Calculated properties

According to r²SCAN, LiSc3S4 [Cmmm] has a spread of the superconducting gap over the Fermi surface in r2SCAN, with any correction for spin-orbit coupling of 173 %, a London penetration depth without defects in r2SCAN, with any correction for spin-orbit coupling of 54 nm, a coherence length without defects in r2SCAN, with any correction for spin-orbit coupling of 1236 nm, a product of λ and the phonons' mean square energy in r2SCAN, with any correction for spin-orbit coupling of 245 meV² and a logarithmic mean energy of the phonons that couple of 21.8 meV. According to r²SCAN, Ti3GeN2 [P63/mmc] has a spread of the superconducting gap over the Fermi surface in r2SCAN, with any correction for spin-orbit coupling of 54 %, a London penetration depth without defects in r2SCAN, with any correction for spin-orbit coupling of 67 nm, a coherence length without defects in r2SCAN, with any correction for spin-orbit coupling of 108 nm, a product of λ and the phonons' mean square energy in r2SCAN, with any correction for spin-orbit coupling of 857 meV² and a logarithmic mean energy of the phonons that couple in r2SCAN, with any correction for spin-orbit coupling of 31.3 meV. According to r²SCAN, Sc2TiN3 [I4/mmm] has a spread of the superconducting gap over the Fermi surface in r2SCAN, with any correction for spin-orbit coupling of 319 %, a London penetration depth without defects in r2SCAN, with any correction for spin-orbit coupling of 47 nm, a coherence length without defects in r2SCAN, with any correction for spin-orbit coupling of 505 nm, a product of λ and the phonons' mean square energy in r2SCAN, with any correction for spin-orbit coupling of 840 meV² and a logarithmic mean energy of the phonons that couple in r2SCAN, with any correction for spin-orbit coupling of 34.6 meV. According to r²SCAN, ScZrN2 [R-3m] has a spread of the superconducting gap over the Fermi surface in r2SCAN, with any correction for spin-orbit coupling of 36 %, a London penetration depth without defects in r2SCAN, with any correction for spin-orbit coupling of 37 nm, a coherence length without defects in r2SCAN, with any correction for spin-orbit coupling of 186 nm, a product of λ and the phonons' mean square energy in r2SCAN, with any correction for spin-orbit coupling of 1150 meV² and a logarithmic mean energy of the phonons that couple in r2SCAN, with any correction for spin-orbit coupling of 39.3 meV. According to r²SCAN, Zr3BN [Cmcm] has a spread of the superconducting gap over the Fermi surface in r2SCAN, with any correction for spin-orbit coupling of 68 %, a London penetration depth without defects in r2SCAN, with any correction for spin-orbit coupling of 77 nm, a coherence length without defects in r2SCAN, with any correction for spin-orbit coupling of 174 nm, a product of λ and the phonons' mean square energy in r2SCAN, with any correction for spin-orbit coupling of 484 meV², a logarithmic mean energy of the phonons that couple in r2SCAN, with any correction for spin-orbit coupling of 23.7 meV and a thermodynamic critical field at 0 K of 19 mT. At the r²SCAN level, La2Rh2Zn [C2/c] shows a spread of the superconducting gap over the Fermi surface in r2SCAN, with any correction for spin-orbit coupling of 32 %, a London penetration depth without defects in r2SCAN, with any correction for spin-orbit coupling of 93 nm, a coherence length without defects in r2SCAN, with any correction for spin-orbit coupling of 271 nm, a product of λ and the phonons' mean square energy in r2SCAN, with any correction for spin-orbit coupling of 67 meV² and a logarithmic mean energy of the phonons that couple of 9.4 meV. At the r²SCAN level, Ru6Ga5Ge [Cmmm] shows a spread of the superconducting gap over the Fermi surface in r2SCAN, with any correction for spin-orbit coupling of 75 %, a London penetration depth without defects in r2SCAN, with any correction for spin-orbit coupling of 40 nm, a coherence length without defects in r2SCAN, with any correction for spin-orbit coupling of 89 nm, a product of λ and the phonons' mean square energy in r2SCAN, with any correction for spin-orbit coupling of 163 meV² and a logarithmic mean energy of the phonons that couple of 12.0 meV. At the r²SCAN level, A15 Mo3Ge [Pm-3n] shows a spread of the superconducting gap over the Fermi surface in r2SCAN, with any correction for spin-orbit coupling of 37 %, a London penetration depth without defects in r2SCAN, with any correction for spin-orbit coupling of 41 nm, a coherence length without defects in r2SCAN, with any correction for spin-orbit coupling of 480 nm, a product of λ and the phonons' mean square energy in r2SCAN, with any correction for spin-orbit coupling of 273 meV², a logarithmic mean energy of the phonons that couple in r2SCAN, with any correction for spin-orbit coupling of 22.7 meV and a thermodynamic critical field at 0 K of 13 mT. According to r²SCAN, rock-salt ScS [Fm-3m] has a spread of the superconducting gap over the Fermi surface in r2SCAN, with any correction for spin-orbit coupling of 54 %, a London penetration depth without defects in r2SCAN, with any correction for spin-orbit coupling of 40 nm, a coherence length without defects in r2SCAN, with any correction for spin-orbit coupling of 66 nm, a product of λ and the phonons' mean square energy in r2SCAN, with any correction for spin-orbit coupling of 324 meV² and a logarithmic mean energy of the phonons that couple in r2SCAN, with any correction for spin-orbit coupling of 16.2 meV. At the r²SCAN level, YMgGa3 [Cmcm] shows a spread of the superconducting gap over the Fermi surface in r2SCAN, with any correction for spin-orbit coupling of 36 %, a London penetration depth without defects in r2SCAN, with any correction for spin-orbit coupling of 55 nm, a coherence length without defects in r2SCAN, with any correction for spin-orbit coupling of 601 nm, a product of λ and the phonons' mean square energy in r2SCAN, with any correction for spin-orbit coupling of 122 meV², a logarithmic mean energy of the phonons that couple in r2SCAN, with any correction for spin-orbit coupling of 12.3 meV and a thermodynamic critical field at 0 K of 8 mT. According to r²SCAN, ZnAl2 [P-3m1] has a spread of the superconducting gap over the Fermi surface in r2SCAN, with any correction for spin-orbit coupling of 28 %, a London penetration depth without defects in r2SCAN, with any correction for spin-orbit coupling of 21 nm, a coherence length without defects in r2SCAN, with any correction for spin-orbit coupling of 1465 nm, a product of λ and the phonons' mean square energy in r2SCAN, with any correction for spin-orbit coupling of 308 meV² and a logarithmic mean energy of the phonons that couple in r2SCAN, with any correction for spin-orbit coupling of 20.0 meV. According to r²SCAN, NbMoC [Fdd2] has a spread of the superconducting gap over the Fermi surface in r2SCAN, with any correction for spin-orbit coupling of 42 %, a London penetration depth without defects in r2SCAN, with any correction for spin-orbit coupling of 58 nm, a coherence length without defects in r2SCAN, with any correction for spin-orbit coupling of 302 nm, a product of λ and the phonons' mean square energy in r2SCAN, with any correction for spin-orbit coupling of 551 meV² and a logarithmic mean energy of the phonons that couple in r2SCAN, with any correction for spin-orbit coupling of 24.3 meV. According to r²SCAN, Nb4NiGa [P4/mcc] has a spread of the superconducting gap over the Fermi surface in r2SCAN, with any correction for spin-orbit coupling of 28 %, a London penetration depth without defects in r2SCAN, with any correction for spin-orbit coupling of 104 nm, a coherence length without defects in r2SCAN, with any correction for spin-orbit coupling of 45 nm, a product of λ and the phonons' mean square energy in r2SCAN, with any correction for spin-orbit coupling of 237 meV² and a logarithmic mean energy of the phonons that couple of 17.4 meV. At the r²SCAN level, Sm3ZnO [Cmcm] shows a spread of the superconducting gap over the Fermi surface in r2SCAN, with any correction for spin-orbit coupling of 46 %, a London penetration depth without defects in r2SCAN, with any correction for spin-orbit coupling of 92 nm, a coherence length without defects in r2SCAN, with any correction for spin-orbit coupling of 211 nm, a product of λ and the phonons' mean square energy in r2SCAN, with any correction for spin-orbit coupling of 112 meV² and a logarithmic mean energy of the phonons that couple in r2SCAN, with any correction for spin-orbit coupling of 10.6 meV. At the r²SCAN level, Y2ZnS [Cmcm] shows a spread of the superconducting gap over the Fermi surface in r2SCAN, with any correction for spin-orbit coupling of 71 %, a London penetration depth without defects in r2SCAN, with any correction for spin-orbit coupling of 74 nm, a coherence length without defects in r2SCAN, with any correction for spin-orbit coupling of 357 nm, a product of λ and the phonons' mean square energy in r2SCAN, with any correction for spin-orbit coupling of 113 meV² and a logarithmic mean energy of the phonons that couple in r2SCAN, with any correction for spin-orbit coupling of 12.2 meV. At the r²SCAN level, bcc Nb shows a spread of the superconducting gap over the Fermi surface in r2SCAN, with any correction for spin-orbit coupling of 22 %, a London penetration depth without defects of 34 nm, a coherence length without defects in r2SCAN, with any correction for spin-orbit coupling of 16 nm, a product of λ and the phonons' mean square energy in r2SCAN, with any correction for spin-orbit coupling of 368 meV² and a logarithmic mean energy of the phonons that couple in r2SCAN, with any correction for spin-orbit coupling of 11.0 meV. According to r²SCAN, Ti5Be3 [P4/mmm] has a spread of the superconducting gap over the Fermi surface in r2SCAN, with any correction for spin-orbit coupling of 81 %, a London penetration depth without defects in r2SCAN, with any correction for spin-orbit coupling of 77 nm, a coherence length without defects in r2SCAN, with any correction for spin-orbit coupling of 340 nm, a product of λ and the phonons' mean square energy of 367 meV² and a logarithmic mean energy of the phonons that couple in r2SCAN, with any correction for spin-orbit coupling of 22.1 meV. According to r²SCAN, Sc2Ti2N3 [C2/m] has a spread of the superconducting gap over the Fermi surface in r2SCAN, with any correction for spin-orbit coupling of 194 %, a London penetration depth without defects in r2SCAN, with any correction for spin-orbit coupling of 86 nm, a coherence length without defects in r2SCAN, with any correction for spin-orbit coupling of 1769 nm, a product of λ and the phonons' mean square energy in r2SCAN, with any correction for spin-orbit coupling of 712 meV² and a logarithmic mean energy of the phonons that couple in r2SCAN, with any correction for spin-orbit coupling of 40.1 meV. According to r²SCAN, Ti3GaO [Cmcm] has a spread of the superconducting gap over the Fermi surface in r2SCAN, with any correction for spin-orbit coupling of 63 %, a London penetration depth without defects in r2SCAN, with any correction for spin-orbit coupling of 75 nm, a coherence length without defects in r2SCAN, with any correction for spin-orbit coupling of 99 nm, a product of λ and the phonons' mean square energy in r2SCAN, with any correction for spin-orbit coupling of 459 meV², a logarithmic mean energy of the phonons that couple in r2SCAN, with any correction for spin-orbit coupling of 22.9 meV and a thermodynamic critical field at 0 K of 35 mT. According to r²SCAN, Zr2NiGe2 [C2/m] has a spread of the superconducting gap over the Fermi surface in r2SCAN, with any correction for spin-orbit coupling of 46 %, a London penetration depth without defects in r2SCAN, with any correction for spin-orbit coupling of 90 nm, a coherence length without defects in r2SCAN, with any correction for spin-orbit coupling of 241 nm, a product of λ and the phonons' mean square energy in r2SCAN, with any correction for spin-orbit coupling of 183 meV², a logarithmic mean energy of the phonons that couple in r2SCAN, with any correction for spin-orbit coupling of 17.3 meV and a thermodynamic critical field at 0 K of 12 mT. At the r²SCAN level, Nb2S [P4/nmm] shows a spread of the superconducting gap over the Fermi surface in r2SCAN, with any correction for spin-orbit coupling of 132 %, a London penetration depth without defects in r2SCAN, with any correction for spin-orbit coupling of 75 nm, a coherence length without defects of 32.7 nm, a product of λ and the phonons' mean square energy in r2SCAN, with any correction for spin-orbit coupling of 343 meV² and a logarithmic mean energy of the phonons that couple in r2SCAN, with any correction for spin-orbit coupling of 14.7 meV. At the r²SCAN level, LaRuSi3 [I4mm] shows a spread of the superconducting gap over the Fermi surface in r2SCAN, with any correction for spin-orbit coupling of 45 %, a London penetration depth without defects in r2SCAN, with any correction for spin-orbit coupling of 56 nm, a coherence length without defects in r2SCAN, with any correction for spin-orbit coupling of 480 nm, a product of λ and the phonons' mean square energy in r2SCAN, with any correction for spin-orbit coupling of 302 meV² and a logarithmic mean energy of the phonons that couple in r2SCAN, with any correction for spin-orbit coupling of 21.1 meV. At the r²SCAN level, Nb3GaC2 [P6_3/mmc] shows a spread of the superconducting gap over the Fermi surface in r2SCAN, with any correction for spin-orbit coupling of 41 %, a London penetration depth without defects in r2SCAN, with any correction for spin-orbit coupling of 96 nm, a coherence length without defects in r2SCAN, with any correction for spin-orbit coupling of 99 nm, a product of λ and the phonons' mean square energy in r2SCAN, with any correction for spin-orbit coupling of 1185 meV² and a logarithmic mean energy of the phonons that couple of 32.0 meV.